| Compound | Case | Theory | Remark | Result |
|---|---|---|---|---|
| polar orthorhombic (Pca21) ZrO2 with Al on 3.12% of the cation sites and Cl on 1.56% of the anion sites | stress-free, one quasi-random Zr31AlO63Cl cell, uniform polarization reversal with oxygen crossing the cation planes, through Pbcm | HSE06 on r2SCAN+rVV10 geometries | not checked against measurements | switching barrier 160.5 meV per formula unit |
| polar orthorhombic (Pca21) Hf0.5Zr0.5O2 with Ba on 3.12% of the cation sites and Ta on 6.25% of the cation sites | σ = 0, Zr15Hf14Ta2BaO64 SQS (one configuration), homogeneous P reversal through Pbcm, O anions traversing the metal planes | r2SCAN+rVV10 | not checked against measurements | switching barrier 130.5 meV per formula unit; energy of the reversed state relative to the start, with the dopants left in place -1.3 meV per formula unit; spontaneous polarization (half the charge switched along c) 66.5 μC/cm² |
| polar orthorhombic (Pca21) HfO2 with Ba on 3.12% of the cation sites and Nb on 6.25% of the cation sites | σ = 0, Hf29Nb2BaO64 SQS (one configuration), lowest path found for P reversal of 32 f.u., no constraint on the path | r2SCAN | not checked against measurements; the saddle is unconfirmed | switching barrier 49.6 meV per formula unit |
| ZrO2 (polar orthorhombic, Pca2_1) with Ca on 3.12% of cation sites and O-site vacancies of which 1.56% of O sites are compensating and 3.12% uncompensated | σ = 0, Zr31CaO61 SQS (one configuration), lowest path found for P reversal of 32 f.u., no constraint on the path | PBEsol | not checked against measurements; may be too high; a path that begins at a vacancy wasn't tried | switching barrier 28.0 meV per formula unit |
| polar Pca2₁ HfO2 containing Tm on 12.5% of cation sites together with compensating O-site vacancies on 3.12% of O sites | σ = 0, Hf28Tm4O62 SQS (one configuration), homogeneous P reversal through Pbcm, O anions traversing the metal planes | HSE06 on r2SCAN+rVV10 geometries | not checked against measurements | switching barrier 204.6 meV per formula unit |
| polar orthorhombic (Pca21) HfO2 with Ca on 3.12% of the cation sites and W on 3.12% of the cation sites | stress-free, one quasi-random Hf30CaWO64 cell, lowest unconstrained path found for polarization reversal in 32 formula units | HSE06 on r2SCAN+rVV10 geometries | not checked against measurements; its saddle is one of uniform reversal | switching barrier 49.1 meV per formula unit |
| polar Pca2₁ Hf0.25Zr0.75O2 containing Ga on 12.5% of cation sites together with compensating O-site vacancies on 3.12% of O sites | σ = 0, Zr21Hf7Ga4O62 SQS (one configuration), lowest path found for P reversal of 32 f.u., no constraint on the path | HSE06 on r2SCAN+rVV10 geometries | not checked against measurements; the polar phase is strongly distorted | switching barrier 81.3 meV per formula unit |
| polar orthorhombic (Pca21) ZrO2 with Ca on 6.25% of the cation sites and Ta on 12.5% of the cation sites | stress-free, one quasi-random Zr26Ta4Ca2O64 cell, lowest unconstrained path found for polarization reversal in 32 formula units | r2SCAN | not checked against measurements | switching barrier 24.4 meV per formula unit |
| polar orthorhombic (Pca21) Hf0.5Zr0.5O2 with La on 6.25% of the cation sites and Ta on 6.25% of the cation sites | (001) film at +2% biaxial strain, one quasi-random Hf14Zr14La2Ta2O64 cell, lowest unconstrained path found for polarization reversal in 32 formula units | r2SCAN+rVV10 | not checked against measurements; the path passes a structure below both polar states; its saddle is one of uniform reversal | switching barrier 8.5 meV per formula unit |
| Cd-doped wurtzite ZnS with Cd on 33.3% of cation sites | zero stress, single Zn32Cd16S48 SQS, homogeneous polarization switching via the nonpolar h-BN-like phase | LDA | not checked against measurements | switching barrier 303.0 meV per formula unit; energy of the reversed state relative to the start, with the dopants left in place 0.1 meV per formula unit; spontaneous polarization (half the charge switched along c) 62.2 μC/cm² |
| polar Pca2₁ Hf0.75Zr0.25O2 containing Sc on 6.25% of cation sites together with compensating O-site vacancies on 1.56% of O sites | σ = 0, Hf23Zr7Sc2O63 SQS (one configuration), lowest path found for P reversal of 32 f.u., no constraint on the path | HSE06 on r2SCAN+rVV10 geometries | not checked against measurements | switching barrier 60.6 meV per formula unit |
| polar orthorhombic (Pca21) HfO2 with La on 3.12% of the cation sites and V on 3.12% of the cation sites | unstressed, one Hf30LaVO64 SQS, uniform polarization inversion, polar → tetragonal → reversed polar | r2SCAN | not checked against measurements; the tetragonal structure is distorted | switching barrier 47.7 meV per formula unit; energy of the reversed state relative to the start, with the dopants left in place -9.7 meV per formula unit; spontaneous polarization (half the charge switched along c) 45.9 μC/cm² |
| polar Pca2₁ Hf0.5Zr0.5O2 containing Ca on 6.25% of cation sites together with compensating O-site vacancies on 3.12% of O sites | (001) film, εxx = εyy = +2%, single SQS cell (Hf15Zr15Ca2O62), lowest unconstrained switching pathway found, 32 f.u. switched | LDA | not checked against measurements; its saddle is one of uniform reversal | switching barrier 38.4 meV per formula unit |
| nitrogen-doped polar orthorhombic ZrO2 (space group Pca2_1), N on 3.12% of anion sites, compensating V_O on 1.56% of O sites | (001) film at +2% biaxial strain (Zr32O61N2 cell), homogeneous reversal with exchange of polar and spacer layer roles | PBEsol | not checked against measurements | switching barrier 28.2 meV per formula unit; energy of the reversed state relative to the start, with the dopants left in place 25.8 meV per formula unit; spontaneous polarization (half the charge switched along c) 43.9 μC/cm² |
| polar Pca2₁ HfO2 containing Gd on 12.5% of cation sites together with compensating O-site vacancies on 3.12% of O sites | (001) film, εxx = εyy = 0%, single SQS cell (Hf28Gd4O62), lowest unconstrained switching pathway found, 32 f.u. switched | r2SCAN+rVV10 | not checked against measurements; the saddle is unconfirmed | switching barrier 41.8 meV per formula unit |
| HfO2:S in the polar Pca21 orthorhombic phase, 1.56% anion-site substitution | σ = 0, Hf32O63S cell, uniform +P → tetragonal → −P switching | r2SCAN | not checked against measurements; the tetragonal structure is no minimum here, so the path may pass by others | switching barrier 97.6 meV per formula unit; energy of the reversed state relative to the start, with the dopants left in place 0.1 meV per formula unit; spontaneous polarization (half the charge switched along c) 53.8 μC/cm² |
| wurtzite AlN with Mg on 8.33% of the cation sites and Hf on 8.33% of the cation sites | (0001) film at -1% biaxial strain, one quasi-random Al40Mg4Hf4N48 cell, lowest unconstrained path found for polarization reversal in 48 formula units | r2SCAN | not checked against measurements | switching barrier 84.7 meV per formula unit |
| polar orthorhombic (Pca21) ZrO2 with N on 1.56% of the anion sites and H on 1.56% of the anion sites | stress-free, Zr32O62NH cell, uniform polarization reversal with oxygen crossing the cation planes, through Pbcm | r2SCAN | not checked against measurements | switching barrier 140.3 meV per formula unit; energy of the reversed state relative to the start, with the dopants left in place 4.4 meV per formula unit; spontaneous polarization (half the charge switched along c) 67.4 μC/cm² |
| wurtzite AlN with Mg on 6.25% of the cation sites and Mo on 2.08% of the cation sites | stress-free, one quasi-random Al44Mg3MoN48 cell, lowest unconstrained path found for polarization reversal in 48 formula units | r2SCAN+rVV10 | not checked against measurements | switching barrier 76.8 meV per formula unit |
| Li-Si co-doped wurtzite GaN with 8.33% Li and 16.7% Si on the cation sites | zero stress, single Ga36Si8Li4N48 SQS, homogeneous polarization switching via the nonpolar h-BN-like phase | PBEsol | not checked against measurements | switching barrier 443.3 meV per formula unit; energy of the reversed state relative to the start, with the dopants left in place -1.2 meV per formula unit; spontaneous polarization (half the charge switched along c) 138.7 μC/cm² |
| polar orthorhombic (Pca21) HfO2 with Ba on 3.12% of the cation sites and Ta on 6.25% of the cation sites | σ = 0, Hf29Ta2BaO64 SQS (one configuration), homogeneous P reversal through Pbcm, O anions traversing the metal planes | PBEsol | not checked against measurements | switching barrier 146.4 meV per formula unit; energy of the reversed state relative to the start, with the dopants left in place -0.2 meV per formula unit; spontaneous polarization (half the charge switched along c) 67.3 μC/cm² |
| wurtzite GaN with Ca on 8.33% of the cation sites and Zr on 8.33% of the cation sites | (0001) film at -2% biaxial strain, one quasi-random Ga40Ca4Zr4N48 cell, lowest unconstrained path found for polarization reversal in 48 formula units | r2SCAN+rVV10 | not checked against measurements | switching barrier 102.8 meV per formula unit |
| Y-doped wurtzite Al0.67Sc0.33N with Y on 16.7% of cation sites | Al24Sc16Y8N48 SQS (one configuration), (0001) film strained biaxially by +1%, homogeneous +P to -P or reverse switching through the layered hexagonal structure | r2SCAN+rVV10 | not checked against measurements | switching barrier 131.5 meV per formula unit; energy of the reversed state relative to the start, with the dopants left in place -0.2 meV per formula unit |
| wurtzite Al0.67Sc0.33N with Mg on 2.08% of the cation sites and Si on 2.08% of the cation sites | stress-free, one quasi-random Al30Sc16SiMgN48 cell, lowest unconstrained path found for polarization reversal in 48 formula units | PBEsol | not checked against measurements | switching barrier 56.3 meV per formula unit |